{"formula": "BiO6Y3", "sg": "R-3, No. 148", "xc": "DFT (r2SCAN)", "low-frequency dielectric constant": 22}
{"formula": "GeO8Zr3", "sg": "I-42m, No. 121", "xc": "DFT (r2SCAN)", "low-frequency dielectric constant": 23}